Calculated properties

Ti₄GaC₂As (P6̄m2) by GGA-PBEsol => average DOS within approximately ±0.2 eV of the Fermi level 0.540 states/eV per atom, Voigt–Reuss–Hill shear modulus 84.59 GPa, E_Hill 216.1 GPa, stiffness matrix element C11 246.7 GPa, stiffness matrix element C12 136.9 GPa, stiffness matrix element C13 102.3 GPa